GGA-PBEsol predicts that the (1 1 0) surface of Zr₄MnRh₃ intermetallic (P4/mmm, #123) (4.6 Å thick film) (remark: doubtful) has a DOS within ~0.2 eV of EF of 0.883 states/eV per atom. HSEsol gives Ni₂MnFe intermetallic (C2, #5) a calculated E_gap of 0.00 eV. HSE gives the (100) surface of BaVAs2O8 (C2/m) (8.2 Å film) a VBM depth below vacuum of 7.43 eV. r²SCAN predicts that a neutral B interstitial (Bᵢ) in Y₆Zn₅Sn intermetallic (Immm, #71) (24 atoms/cell) has a DOS within ~0.4 eV of EF of 0.631 states/eV per atom. PBE0-1/3 predicts that a substitutional Li impurity at the Mo site (Li_Mo) (site 1 of 2) in alpha-nickel(II) molybdate (1 out of 4) (remark: doubtful) has a max. atomic spin moment ms of 1.737 μB. r²SCAN gives ZnAg₂SiS₂Se₂ (P1, #1) a volume per atom of 22.3 A^3/atom. PET-OMAD-S (machine-learned potential) gives Pt₃Cu₄Al intermetallic (R3m, #160) a heat of formation of -0.11 eV/atom. GGA-PBEsol predicts that a neutral Pb vacancy (site 1 of 6) in Pb2SSe (Pm) (24-atom cell, from the pure elements) (remark: doubtful) has a formation energy of 2.22 eV. rev-vdW-DF2 gives the (110) surface of B2 ScPt (Pm-3m) (9.2 Å film) a DOS within ~0.2 eV of EF of 0.471 states/eV per atom. HSE predicts that the (010) surface of Ba2SrSn2Sb4 (C2/m) (10.7 Å film) has a calculated smallest direct gap of 0.394 eV. HSE12s gives the (11-20) surface of hafnium tungsten titanium carbide (Hf₂WTiC₄) (R3m, #160) (4.7 Å thick film) a DOS within ~0.2 eV of EF of 0.313 states/eV per atom. HSE gives Ni substituting for Cu in Y2Rh3Cu (R-3m) (1 in 4) a DOS within ~0.4 eV of EF of 0.576 states/eV per atom. GGA-PBEsol gives BiMnCaSrO₆ (Cm, #8) a volume per atom of 12.7 A^3/atom. WC predicts that the (0 0 1) surface of cobalt phosphoselenide (Pbca, #61) (16.6 Å thick film) has a calculated smallest direct gap of 0.556 eV. optB88-vdW predicts that a neutral H interstitial (Hᵢ) in double perovskite PtCoLa₂O₆ (40 atoms/cell) has a total magnetic moment per cell of 11 μB and a max. atomic spin moment ms of 2.287 μB. GGA-PBEsol predicts that a substitutional Te impurity at the B site (Te_B) in tantalum boride (Ta₃B₂) (P4/mbm, #127) (1 out of 12) has a substitutional energy of 4.82 eV. MGGAC gives the (1 0 0) surface of ordered Mg₀.₅Cd₀.₅S₀.₅Se₀.₅ (Pmn2₁, #31) (10.4 Å thick film) a VBM depth below vacuum of 6.62 eV. BEEF-vdW predicts that the (1 0 1) surface of Ti₃MoRu₂ intermetallic (P4/mmm, #123) (11.6 Å thick film) has a DOS within ~0.2 eV of EF of 0.690 states/eV per atom. GGA-PBEsol predicts that a substitutional Pb impurity at the Al site (Pb_Al) (site 2 of 5) in Al₅GaAs₄Sb₂ (P3m1, #156) (1 out of 20) (remark: doubtful: the moment doesn't fit the electron count, so bands are partly filled on this k-mesh) has a total magnetic moment per cell of 0.556 μB and a max. atomic spin moment ms of 0.065 μB. PBEsol+D3(BJ) predicts that the (11-20) surface of ordered Cd₀.₅Hg₀.₅S₀.₂₅Te₀.₇₅ (R3m, #160) (6.7 Å thick film) (remark: doubtful: it includes the strain energy of another functional's geometry) has a surface energy γ of 0.49 J/m². r²SCAN+SOC gives the (1 1 0) surface of TiPtCuAl intermetallic (F-43m, #216) (10.8 Å thick film) a calculated E_gap of 0.00 eV. HSE gives a substitutional Ge impurity at the Al site (Ge_Al) (site 6 of 7) in ordered Ga₀.₁₂₅Al₀.₈₇₅P₀.₃₇₅As₀.₆₂₅ (Pm, #6) (1 out of 14) (remark: doubtful: it includes the strain energy of another functional's geometry) a substitutional energy of 2.32 eV. AK13 predicts that a substitutional In impurity at the Ga site (In_Ga) (site 1 of 3) in gallium telluride (Ga₇Te₁₀) (R32, #155) (1 out of 14) has a calculated largest gap near EF of 1.542 eV and a calculated ε(lowest unoccupied) − ε(highest occupied) of 1.542 eV. vdW-DF3-opt2 predicts that a substitutional Hf impurity at the Sc site (Hf_Sc) in scandium rhodium germanide (ScRhGe) (Pnma, #62) (1 out of 8) (remark: doubtful: it includes the strain energy of another functional's geometry) has a substitutional energy of 0.36 eV.